With DFT-HSE06, we obtain for Ti adsorbed on free-standing monolayer 1T-ZrSe2 (remark: a further charge may be stable; a charge is only barely stable) a highest stable charge of 2 e and a lowest stable charge of -1 e. Calculations on a substitutional La impurity at the Hf site in tetragonal HfSiO4 (hafnium silicate) [I41/amd, no. 141] with r2SCAN with HSE06 band edges (remark: a further charge may be stable; this method missed its lab check) yield a highest stable charge of 0.00 e and a lowest stable charge of -1 e. Calculations on a substitutional Cr impurity at the Si site in zinc-blende Ge0.5Si0.5 with r2SCAN with HSE06 band edges (remark: a further charge may be stable; this method missed its lab check) yield a highest stable charge of 0.00 e and a lowest stable charge of -1 e. Calculations on Cr on Zr's site in ZrO2 [Pca21] with r2SCAN with HSE06 band edges (remark: this method missed its lab check) yield a highest stable charge of 2 e and a lowest stable charge of -2 e. Calculations on interstitial P in wurtzite GaN [P63mc] with DD-RSH-CAM (remark: a lower state may be missing; the guest may have taken a host atom's site; this method missed its lab check) yield a highest stable charge of 5 e. With r2SCAN with HSE06 band edges, we obtain for interstitial Cr in wurtzite InN [P63mc] (remark: a lower state may be missing; a further charge may be stable; this method missed its lab check) a highest stable charge of 3 e and a lowest stable charge of 2 e. With r2SCAN with HSE06 band edges, we obtain for a C interstitial defect in tetragonal rutile tin dioxide (remark: a further charge may be stable; a lower state may be missing; a charge may not be stable) a highest stable charge of 4 e. Calculations on a substitutional Cu impurity at the Y site in bixbyite yttrium oxide (on the 8a site with 6 O neighbours at a mean 2.28 Å) with r2SCAN with HSE06 band edges (remark: the carriers may be the host's own; a charge may not be stable; this method missed its lab check) yield a highest stable charge of 2 e. With r2SCAN+rVV10 with HSE06 band edges, we obtain for a substitutional Na impurity at the Sb site in rhombohedral antimony telluride (remark: a further charge may be stable; this method missed its lab check) a highest stable charge of 0.00 e and a lowest stable charge of -2 e. Calculations on a substitutional W impurity at the Al site in monoclinic ordered In0.125Al0.875N [Cm, no. 8] (an ordered alloy, on the 4b site with 4 N neighbours at a mean 1.90 Å) with DD-RSH-CAM yield a highest stable charge of 3 e and a lowest stable charge of -1 e. Calculations on an O substitutional in trigonal tellurium with DFT-HSE06 (remark: a charge may not be stable; this method missed its lab check) yield a highest stable charge of 0.00 e and a lowest stable charge of -2 e. Calculations on a substitutional Ta impurity at the Si site in alpha-silicon nitride (on the 6c site with 4 N neighbours at a mean 1.74 Å) with r2SCAN with HSE06 band edges (remark: a further charge may be stable; this method missed its lab check) yield a highest stable charge of 1 e. With r2SCAN with HSE06 band edges, we obtain for a substitutional Ce impurity at the Si site in sinoite (disilicon dinitride oxide) (remark: not checked against measurements) a highest stable charge of 1 e and a lowest stable charge of -3 e. With DD-RSH-CAM, we obtain for a substitutional Sr impurity at the Ge site in tetragonal ordered Ge0.25Si0.75 [P-4m2, no. 115] (an ordered alloy) (remark: this method missed its lab check) a highest stable charge of 1 e. Calculations on a substitutional Ta impurity at the Hf site in triclinic ordered Hf0.5Zr0.5O2 [P-1, no. 2] (an ordered alloy) with DD-RSH-CAM (remark: this method missed its lab check) yield a highest stable charge of 1 e. With DD-RSH-CAM, we obtain for a substitutional Ru impurity at the W site in 2H-tungsten disulfide a highest stable charge of 1 e. With DFT-HSE06, we obtain for a substitutional Zr impurity at the Be site in α-beryllium oxide (remark: a further charge may be stable) a highest stable charge of 2 e and a lowest stable charge of -4 e. Calculations on Ga on Li's site in ferroelectric LiTaO3 [R3c] with DFT-HSE06 (remark: a further charge may be stable) yield a highest stable charge of 2 e and a lowest stable charge of 0.00 e. With r2SCAN with HSE06 band edges, we obtain for a substitutional Br impurity at the O site in alpha-gallium oxide (remark: this method missed its lab check) a highest stable charge of 1 e and a lowest stable charge of 0.00 e. With r2SCAN+rVV10 with HSE06 band edges, we obtain for Na on Mo's site in 2H-MoS2 [P63/mmc] (remark: a further charge may be stable) a highest stable charge of 0.00 e. Calculations on Si on Nb's site in B-Nb2O5 [C2/c] with DFT-HSE06 (remark: not checked against measurements) yield a highest stable charge of 3 e and a lowest stable charge of -1 e. Calculations on an As interstitial defect in 3C-silicon carbide with DFT-HSE06 (remark: a lower state may be missing; the guest may have taken a host atom's site; a further charge may be stable; this method missed its lab check) yield a highest stable charge of 5 e. With DFT-HSE06, we obtain for a substitutional Be impurity at the B site in monoclinic Al7BN8 [Cm, no. 8] (an ordered alloy) (remark: a further charge may be stable; not checked against measurements) a highest stable charge of 0.00 e and a lowest stable charge of -1 e. Calculations on a substitutional Si impurity at the Te site in cubic ZnTe (zinc telluride) [F-43m, no. 216] with DD-RSH-CAM (remark: a further charge may be stable) yield a highest stable charge of 0.00 e and a lowest stable charge of -2 e.